Calculated properties

We ran r2SCAN+rVV10 on the reaction [C2H3O2]* + HfCpCl3 → Cl* + [C2H3O2]Hf(C5H5)Cl2* (HfCpCl3 = trichloro(cyclopentadienyl)hafnium) at a full inhibitor layer of acetic acid (bound by AcOH → C2H3O2* + ½ H2; 7.4 per nm²), less one molecule per cell, on clean W(110) surface (1.48 nm² cell) (remark: not checked against measurements; an unconfirmed saddle) and found that its transition-state energy relative to the separated reactants is 1.74 eV and its activation energy from the adsorbed state is 2.16 eV.

We ran optB88-vdW//r2SCAN+rVV10 on the reaction O-H* + Hf(NMe2)4 → O-Hf(NMe2)3* + HNMe2 (Hf(NMe2)4 = tetrakis(dimethylamido)hafnium) at a full inhibitor layer of benzotriazole (bound by benzotriazole + OH* → C6H4N3* + H2O; 2.1 per nm²) on amorphous SiO2 surface bearing 4.1 OH groups per nm² (1.45 nm² cell) (remark: not checked against measurements; one patch of a glass that a learned potential made; the slab has a lower form) and found that its transition-state energy relative to the separated reactants is -0.62 eV, its activation energy from the adsorbed state is 0.61 eV, its ΔEr for forming the adsorbed products from the non-interacting reactants is -2.29 eV and its net reaction energy with reactants and products at infinite separation is -1.56 eV.

When the reaction HfCp(NMe2)3 → C11H22HfN3* + H* (by C-H scission; HfCp(NMe2)3 = (cyclopentadienyl)tris(dimethylamido)hafnium) at a full inhibitor layer of butanethiol (bound by BuSH → C4H9S* + ½ H2; 5.7 per nm²) on clean Ru(0001) surface (1.57 nm² cell) is calculated with rev-vdW-DF2//r2SCAN+rVV10 (remark: not checked against measurements; a surface atom is drawn up, over an unknown barrier; from a constrained structure, not a true saddle; the inhibitors move aside, over an unknown barrier), the transition-state energy relative to the separated reactants is 5.76 eV, the activation energy from the adsorbed state is 6.35 eV and the change in transition-state energy due to the inhibitor (inhibited − uninhibited, most favorable site on each) is 8.09 eV.

We ran rev-vdW-DF2//r2SCAN+rVV10 on the reaction [C4H10N]H* + Ru(EtCp)2 → [C4H10N]Ru(EtCp)* + EtCpH (Ru(EtCp)2 = bis(ethylcyclopentadienyl)ruthenium) at a full inhibitor layer of butylamine (bound by BuNH2 → C4H11N*; 1.7 per nm²), less one molecule per cell, on amorphous Si3N4 with surface densities of 4.3 NH2 and 4.3 NH per nm² (1.16 nm² cell) (remark: not checked against measurements; from a constrained structure, not a true saddle; its edge-sharing tetrahedra may be unusually reactive; one patch of a glass that a learned potential made; the slab has a lower form) and found that its transition-state energy relative to the separated reactants is 3.87 eV and its activation energy from the adsorbed state is 4.80 eV.

We ran optB88-vdW//r2SCAN+rVV10 on the reaction Hf(NO3)4 → HfN4O12* (with its ring open) at a full inhibitor layer of butanethiol (bound by BuSH → C4H9S* + ½ H2; 6.1 per nm²) on clean Cu(111) surface (1.48 nm² cell) (remark: not checked against measurements; a higher saddle may lie on the way; a surface atom is drawn up, over an unknown barrier; an unconfirmed saddle) and found that its transition-state energy relative to the separated reactants is 1.45 eV and its activation energy from the adsorbed state is 2.35 eV.

We ran HSE06-D3(BJ)//r2SCAN+rVV10 on the reaction MoCl5 → MoCl4* + Cl* at a full inhibitor layer of phenol (bound by phenol + OH* → C6H5O* + H2O; 3.6 per nm²), less one molecule per cell, on amorphous Al2O3 surface bearing 7.2 OH groups per nm² (1.11 nm² cell) (remark: not checked against measurements; from a constrained structure, not a true saddle; one patch of a glass that a learned potential made; the slab has a lower form) and found that its transition-state energy relative to the separated reactants is -0.14 eV, its activation energy from the adsorbed state is 1.36 eV and its change in transition-state energy due to the inhibitor (inhibited − uninhibited, most favorable site on each) is 1.83 eV.

When the reaction Hf(NMe2)4 → HfC8H24N4(H)* (in which the surface's O-H bond parts, with what it took from the surface in brackets; Hf(NMe2)4 = tetrakis(dimethylamido)hafnium) at a full inhibitor layer of acetylacetone (enol) (bound by Hacac + OH* → C5H7O2* + H2O; 3.3 per nm²) on amorphous HfO2 surface bearing 6.7 OH groups per nm² (1.19 nm² cell) is calculated with optB88-vdW//r2SCAN+rVV10 (remark: not checked against measurements; one patch of a glass that a learned potential made), the transition-state energy relative to the separated reactants is 0.13 eV, the activation energy from the adsorbed state is 1.14 eV, the change in transition-state energy due to the inhibitor (inhibited − uninhibited, most favorable site on each) is 2.41 eV and the ΔEr for forming the adsorbed products from the non-interacting reactants is -0.72 eV.

When the reaction La-O + NH3 → La-NH2 + H-O of one molecule with one La-O bond in vitreous LaAlO3 (at one 2.79 Å bond picked for a low transition state, with the attacked La bonded to 6 O, and the leaving O to 4 La at angles of 87°, 127° and 130° to the bond) is calculated with r2SCAN on r2SCAN+rVV10 geometries (remark: barely checked against measurements; a learned potential made the glass; other bonds change too; probably about 0.2 eV too low, to judge by coupled cluster on molecules; the search is unsure in glasses with a metal; the attacked bond doesn't fully break), the transition state energy ETS (referenced to the free gas and pristine glass) is -0.16 eV and the activation energy relative to the molecule's lowest-energy state next to the bond is 0.44 eV.